First-principles data

θ-TaN(11-20), 7.3-Å-thick slab by r2SCAN+rVV10 => density of electronic states g(E) within roughly 0.2 eV on either side of the Fermi level 0.503 states/eV per atom
In3Ga2As2Sb3(100) (space group I-4m2, tetragonal), 4.4-Å-thick slab by DFT-PBEsol => valence band maximum below the vacuum level 4.63 eV
MgHf2Ni4Al(10-10) (space group P-3m1, trigonal), 10.7-Å-thick slab by DFT-r2SCAN => E_vac − E_F 3.85 eV
HfZr2Cu (space group P4/mmm), (110) surface, 6.7 Å film by optB88-vdW => density of electronic states g(E) within roughly 0.2 eV on either side of the Fermi level 1.524 states/eV per atom
YMn2Ga2C (space group P4/mmm), neutral Y interstitial, 24-atom cell by DFT-PBEsol => density of electronic states g(E) within roughly 0.4 eV on either side of the Fermi level 0.628 states/eV per atom, spin polarisation near the Fermi level -20.18 %, net spin magnetic moment per cell 4.232 μB, largest single-site spin moment (m_max) 0.669 μB
La3Zn2(101) (space group I4/mmm, tetragonal), 3.7-Å-thick slab by DFT-PBEsol => surface energy γ 1.01 J/m2
MgSc3Ir2 (space group P4/mmm, tetragonal) by DFT-PBEsol => average volume per atom 18.9 A^3/atom
ordered In0.5Al0.5S(010) (space group Ima2, orthorhombic), 9.0-Å-thick slab by DFT-PBEsol => theoretical electronic band gap 2.16 eV
Au2InBSe4 (space group I-4, tetragonal) by DFT-PBEsol => formation enthalpy -0.09 eV/atom
Sb2SSeTe, 2D form by DFT-PBEsol => theoretical widest band gap in the vicinity of the Fermi level 0.517 eV, theoretical HOMO-LUMO gap 0.517 eV
Ti2Sn (space group Cmcm), (001) surface, 6.6 Å film by DFT-HSE06 (remark: doubtful: it includes the strain energy of another functional's geometry) => surface energy γ 1.77 J/m2
Sr2PdGa10 (space group I4/mmm, tetragonal) by DFT (LDA) => density of electronic states g(E) within roughly 0.4 eV on either side of the Fermi level 0.289 states/eV per atom
Ta2OsRu (space group C2, monoclinic) by PET-MAD-S 1.6 (machine-learned potential) => ΔE_mix vs. Imma TaRu and Imma TaOs -6.544 meV per atom
MgZn5S4Se2 (space group P3m1), I substituting for Se (next to 3 Mg and 1 Zn), 1 in 6 by SevenNet-0+D3(BJ) (machine-learned potential) => substitutional energy 0.37 eV
chalcopyrite CuGaS2, Pt substituting for Ga, on 1 of 8 sublattice sites by r2SCAN+rVV10 (remark: doubtful: it includes the strain energy of another functional's geometry) => substitutional energy 2.71 eV
Nb2N3 (space group Pnma, orthorhombic) by DFT-HSE06 => density of electronic states g(E) within roughly 0.4 eV on either side of the Fermi level 0.183 states/eV per atom
MnRuIn2Sn2 (space group P4212) by DFT-r2SCAN (remark: doubtful: it includes the strain energy of another functional's geometry) => formation enthalpy -0.08 eV/atom
La2ZnN2 (space group I4/mmm, tetragonal), O substituting for N, on 1 of 10 sublattice sites by SOGGA (remark: doubtful: it includes the strain energy of another functional's geometry) => substitutional energy -2.90 eV
AsSeCl (space group P3m1), sheet, 1 layer by PET-OMAD-S+D3(BJ) (machine-learned potential) => formation enthalpy -0.31 eV/atom
Ba4La4Sb3As (space group Amm2, orthorhombic) by DFT-r2SCAN => density of electronic states g(E) within roughly 0.4 eV on either side of the Fermi level 0.987 states/eV per atom, Voigt–Reuss–Hill shear modulus 16.69 GPa, VRH Young's modulus 43.21 GPa, ΔE_mix vs. I4/mmm BaLaSb and I4/mmm BaLaAs 6.593 meV per atom, Poisson's ratio (Hill) 0.295, longitudinal acoustic velocity (polycrystalline average) 3.169 km s⁻¹
V2ZnN (space group P6_3/mmc, hexagonal) by AM05 (remark: doubtful: it includes the strain energy of another functional's geometry) => formation enthalpy -0.84 eV/atom
Zr2NbRh(110) (space group P4/mmm, tetragonal), 11.6-Å-thick slab by DFT-HSE06 => density of electronic states g(E) within roughly 0.2 eV on either side of the Fermi level 0.865 states/eV per atom
Nb2Co3Zn2 (space group R-3m, rhombohedral) by DFT-HSE06 (remark: doubtful: it includes the strain energy of another functional's geometry) => formation enthalpy 0.02 eV/atom
Pb4AsI5(010) (space group C2/m, monoclinic), 8.9-Å-thick slab by DFT-r2SCAN => valence band maximum below the vacuum level 5.37 eV